With r2SCAN, we obtain for Sb on the vanadium site in magnesium vanadium oxide MgVO₃ [Cmcm] (1 in 6) a cell parameter a of 5.275 Å, a b-axis length of 10.22 Å, a lattice parameter c of 5.298 Å, a mean dopant–nearest-neighbour distance of 1.864 Å and a volume change per atom of 3.029 %.
Calculations on a thin film exposing the (0001) face of Cu₃Si (tricopper silicide) (about 8 Å thick, with Pd for the outermost Cu) with r2SCAN (remark: doubtful) yield a work function φ of 4.89 eV.
With LAK, we obtain for a neutral Sn vacancy (site 3 of 3) in ordered Sn₀.₃Ge₀.₁Si₀.₆ [Cm] (30-atom cell) an electronic density of states near the Fermi level (within about 0.4 eV) of 0.150 states/eV per atom.
With PBEsol+DMFT, we obtain for ordered TiBr₁.₅Cl₀.₅I [Pm] (remark: doubtful: the cells may differ in a second way, such as a distortion that only some of them made, so their differences needn't come from the stated change) a computed E_gap of 0.00 eV.